Simulation summary

the reaction AlH3I* → AlH2I* + H* on Al-terminated D023-ZrAl3(110) by harmonic transition-state theory on optB88-vdW//rev-vdW-DF2 (remark: the same calculation in rev-vdW-DF2 missed its lab check on barriers) -> log10 k_fwd (s⁻¹) at 200 °C 12.3, log10 k_fwd (s⁻¹) at 300 °C 12.4, log10 k_fwd (s⁻¹) at 400 °C 12.6, log10 of the backward rate constant in site⁻¹ s⁻¹ at 300 °C and unit coverages 10.6
the reaction H2* + I* → HI* + H* on Si-terminated HfSi(210) (axes b < c < a) by harmonic transition-state theory on RPBE//rev-vdW-DF2 -> log₁₀(k1/s⁻¹), forward step, per site with θ = 1 for each adsorbed reactant, T = 200 °C -3.1, log₁₀(k1/s⁻¹), forward step, per site with θ = 1 for each adsorbed reactant, T = 300 °C -0.5, log₁₀(k1/s⁻¹), forward step, per site with θ = 1 for each adsorbed reactant, T = 400 °C 1.4, log10 of the backward rate constant in site⁻¹ s⁻¹ at 300 °C and unit coverages 10.4
the reaction CC(O)CO* → CCO* + CO* on Ir(100) by harmonic transition-state theory on r2SCAN+rVV10//rev-vdW-DF2 (remark: the same calculation in rev-vdW-DF2 missed its lab check on barriers) -> log10 k_fwd (s⁻¹) at 200 °C 11.9, log10 k_fwd (s⁻¹) at 300 °C 12.2, log10 k_fwd (s⁻¹) at 400 °C 12.4, log10 of the backward rate constant in site⁻¹ s⁻¹ at 300 °C and unit coverages -4.2
the reaction cyclo[CH(O)CHCHCH2CHCH]* → cyclo[CH(O)CHCHCHCHCH]* + H* on Rh(100) by harmonic transition-state theory on rev-vdW-DF2 (remark: this method missed its lab check on barriers) -> log10 k_fwd (s⁻¹) at 200 °C 9.5, log10 k_fwd (s⁻¹) at 300 °C 10.2, log10 k_fwd (s⁻¹) at 400 °C 10.7, log10 of the backward rate constant in site⁻¹ s⁻¹ at 300 °C and unit coverages 4.3
the reaction CHCHC* → CHC* + CH* on Al/Cu-terminated θ-CuAl2(101) by harmonic transition-state theory on rev-vdW-DF2 (remark: this method missed its lab check on barriers) -> log10 k_fwd (s⁻¹) at 200 °C -2.2, log10 k_fwd (s⁻¹) at 300 °C 0.5, log10 k_fwd (s⁻¹) at 400 °C 2.4, log10 of the backward rate constant in site⁻¹ s⁻¹ at 300 °C and unit coverages 8.2
the reaction Ti(CH3C(CH3)O)* → Ti* + CH3C(CH3)O* on Si/Ti-terminated C54-TiSi2(131) (axes a < b < c) by harmonic transition-state theory on optB88-vdW//rev-vdW-DF2 (remark: the same calculation in rev-vdW-DF2 missed its lab check on barriers) -> log10 k_fwd (s⁻¹) at 200 °C -1.6, log10 k_fwd (s⁻¹) at 300 °C 0.8, log10 k_fwd (s⁻¹) at 400 °C 2.6, log10 of the backward rate constant in site⁻¹ s⁻¹ at 300 °C and unit coverages 7.6
reaction Si2H6* → 2 SiH3* on Ni/Si-terminated NiSi(111) precovered with 1.9 (EtCp) per nm², slab cell with a surface area of 1.54 nm² by harmonic transition-state theory on RPBE//rev-vdW-DF2 (remark: the barrier may be far too high, as the top wasn't joined to the reactant; no saddle, as the path falls straight to the products; the reactant is unbound in this method, so this means little) -> log10 k_fwd (s⁻¹) at 200 °C 1.0, log10 k_fwd (s⁻¹) at 300 °C 2.6, log10 k_fwd (s⁻¹) at 400 °C 3.7
elementary step CH2C(CH)CH2* → CH2C(C)CH2* + H* at the Al/Ru-terminated (110) surface of RuAl by harmonic transition-state theory on optB88-vdW//rev-vdW-DF2 (remark: the same calculation in rev-vdW-DF2 missed its lab check on barriers) -> log10 k_fwd (s⁻¹) at 200 °C 7.2, log10 k_fwd (s⁻¹) at 300 °C 8.2, log10 k_fwd (s⁻¹) at 400 °C 9.0, log10 of the backward rate constant in site⁻¹ s⁻¹ at 300 °C and unit coverages 7.2
reaction Si2Cl6* → 2 SiCl3* on Si-terminated CoSi2(111) precovered with 1.3 iPr-amd per nm², 1.49 nm² cell, iPr-amd: N,N'-diisopropylacetamidinate by harmonic transition-state theory on RPBE//rev-vdW-DF2 (remark: only an estimate, as no saddle converged; may be too fast, as any rise to the separated fragments isn't counted; the reactant is unbound in this method, so this means little) -> log10 k_fwd (s⁻¹) at 200 °C -22.7, log10 k_fwd (s⁻¹) at 300 °C -16.4, log10 k_fwd (s⁻¹) at 400 °C -12.0
the reaction Mo(PhEt)2* + O* → Mo(PhEt)* + cyclo[C(CH2CH3)(O)CHCHCHCHCH]* on Mo(110) precovered with 9.1 O per nm², 1.75 nm² cell, PhEt: ethylbenzene by harmonic transition-state theory on RPBE//rev-vdW-DF2 (remark: includes a transfer of charge that depends on the cell, and is probably overstated; the path may rise further; only an estimate, as no saddle converged; may be too fast, as any rise to the separated fragments isn't counted) -> log₁₀(k1/s⁻¹), forward step, per site with θ = 1 for each adsorbed reactant, T = 200 °C -16.7, log₁₀(k1/s⁻¹), forward step, per site with θ = 1 for each adsorbed reactant, T = 300 °C -11.7, log₁₀(k1/s⁻¹), forward step, per site with θ = 1 for each adsorbed reactant, T = 400 °C -8.1
decomposition of CHC* into C2* and H* over the Mo/Si-terminated (110) facet of MoSi2 in its tetragonal phase by harmonic transition-state theory on r2SCAN+rVV10//rev-vdW-DF2 (remark: the same calculation in rev-vdW-DF2 missed its lab check on barriers) -> log10 k_fwd (s⁻¹) at 200 °C 3.1, log10 k_fwd (s⁻¹) at 300 °C 4.9, log10 k_fwd (s⁻¹) at 400 °C 6.2, log10 of the backward rate constant in site⁻¹ s⁻¹ at 300 °C and unit coverages 5.6
reaction Al(dmap)* → Al* + dmap* on Al-terminated Ni2Al3(10-11), dmap: 1-dimethylamino-2-propoxide by harmonic transition-state theory on RPBE//rev-vdW-DF2 (remark: DFT didn't follow the whole path) -> log10 k_fwd (s⁻¹) at 200 °C 5.5, log10 k_fwd (s⁻¹) at 300 °C 6.8, log10 k_fwd (s⁻¹) at 400 °C 7.7, log10 of the backward rate constant in site⁻¹ s⁻¹ at 300 °C and unit coverages 5.1